Simulation summary

When zircon ScVO4 is calculated with r²SCAN+rVV10, the shear modulus is 50 GPa and the Young's modulus E is 138 GPa.
We ran r²SCAN+rVV10 on In1 Sb4 Te7 (No. 164) and found that its shear modulus is 17 GPa and its Young's modulus E is 43 GPa.
We ran r²SCAN on Na4Ca2MgSi2N6 (C2/m) and found that its shear modulus is 57 GPa and its Young's modulus E is 143 GPa.
When Al2 Mg3 N4 (No. 15) is calculated with r²SCAN, the shear modulus is 89 GPa and the Young's modulus E is 221 GPa.
We ran r²SCAN on Pd5 Te6 (No. 12) and found that its shear modulus is 18 GPa and its Young's modulus E is 50 GPa.
We ran r²SCAN on Ba2SrSn2O7 (I4/mmm) and found that its shear modulus is 69 GPa and its Young's modulus E is 176 GPa.
When smithsonite (ZnCO3) (R-3c) is calculated with r²SCAN, the shear modulus is 58 GPa and the Young's modulus E is 153 GPa.
When ScTaGe (P4/nmm) is calculated with r²SCAN, the shear modulus is 54 GPa and the Young's modulus E is 142 GPa.
We ran r²SCAN on Fe1 Zn1 (No. 123) and found that its shear modulus is 55 GPa and its Young's modulus E is 146 GPa.
We ran r²SCAN on Cu3Au-type LiAu3 and found that its shear modulus is 24 GPa and its Young's modulus E is 67 GPa.
When Cu2CdSiSeS3 (Pmn21) is calculated with r²SCAN, the shear modulus is 29 GPa and the Young's modulus E is 78 GPa.
We ran r²SCAN on CaMgAl (Cmcm) and found that its shear modulus is 33 GPa and its Young's modulus E is 78 GPa.
When Lu1 O4 Y1 (No. 8) is calculated with r²SCAN+rVV10, the shear modulus is 68 GPa and the Young's modulus E is 180 GPa.
We ran r²SCAN+U on F1 Na1 Ni1 O4 S1 (No. 15) and found that its shear modulus is 35 GPa and its Young's modulus E is 92 GPa.
We ran r²SCAN on As1 Ge1 Ir1 (No. 31) and found that its shear modulus is 112 GPa and its Young's modulus E is 275 GPa.
When Ag1 Cd1 Sb1 (No. 216) is calculated with r²SCAN+rVV10, the shear modulus is 13 GPa and the Young's modulus E is 36 GPa.
When delafossite SmCuO2 is calculated with r²SCAN+U+rVV10, the shear modulus is 30 GPa and the Young's modulus E is 83 GPa.
When Cd1 Ge2 Mg1 P4 (No. 82) is calculated with r²SCAN+rVV10, the shear modulus is 37 GPa and the Young's modulus E is 94 GPa.
When Ba3 In1 (No. 176) is calculated with PBEsol, the shear modulus is 9 GPa and the Young's modulus E is 21 GPa.
When K1 Li1 O4 Zn3 (No. 8) is calculated with r²SCAN, the shear modulus is 40 GPa and the Young's modulus E is 104 GPa.
When TiSn9O20 (C2/m) is calculated with r²SCAN+rVV10, the shear modulus is 100 GPa and the Young's modulus E is 259 GPa.
We ran r²SCAN on C2 Cl9 Gd5 (No. 14) and found that its shear modulus is 11 GPa and its Young's modulus E is 28 GPa.
We ran r²SCAN+U on Na2 Ni3 O5 (No. 12) and found that its shear modulus is 86 GPa and its Young's modulus E is 215 GPa.
We ran r²SCAN on MnNi6As (P4/mmm) and found that its shear modulus is 88 GPa and its Young's modulus E is 228 GPa.